SiCl3CH2CHCH2* → SiCl2CH2CHCH2* + Cl* step on the Si-terminated RhSi(011) slab (MnP prototype, axes b < a < c)
functional: rev-vdW-DF2
Si-Cl bond length in the transition state (breaking bond): 2.49 Å
magnitude of the imaginary frequency at the transition state in the rigid-slab approximation: 119 cm-1
net QTAIM charge on the adsorbate in the transition state: -1.52 e
zero-point energy correction to the forward activation energy: -0.04 eV

MgO in #225, N_O, charge +2, spin 1/2, about C2v symmetry, nucleus: O with 6 Mg at 2.10 to 2.16 Å, 2.72 Å from the atom with the most spin, mean of 4 alike
functional: r²SCAN on HSE06 geometries
remark: this charge is never the stable one; in a test radical the isotropic part was over 25% off the all-electron value
¹⁷O A_iso: -4.54 MHz
uniaxial hyperfine constant b of the oxygen-17 nucleus (A∥ = a + 2b): -5.06 MHz

c-Si, Pt_Si, uncharged
functional: r2SCAN
remark: rough, as its electronic state depends on the k-points; rough, as an atom is too loosely held to be harmonic
smallest eigenvalue of the on-site force-constant matrix of Pt: 13.0 eV/Å²
middle eigenvalue of the on-site force-constant matrix of Pt: 13.0 eV/Å²
maximum principal value of the onsite force-constant tensor Φii of the platinum atom: 18.5 eV/Å²

perovskite cell of 8 CaTiO3 units with co-substitution of 1 Ti by Al and 1 O by F, lowest-energy configuration found, zero stress, space group P1, pseudocubic axes a ≤ b ≤ c, single-domain response at 0 K and constant strain
functional: LDA
remark: the same calculation in r2SCAN+rVV10 missed its lab check; the cell is polar, so this may be a frozen ferroelectric's response; r2SCAN+rVV10 overestimates undoped CaTiO3's permittivity
large-signal permittivity along c over ±1 MV/cm: 109
electric polarisation induced by a 1 MV/cm field in the less polarisable sense of the c axis: 8.60 μC cm⁻²
stored energy density at 1 MV/cm along c (stiffer field polarity): 3.81 J/cm³
field-induced polarization at 1 MV/cm along c (softer field polarity): 10.51 μC cm⁻²
ESD at 1 MV/cm (along c, softer polarity): 4.75 J/cm³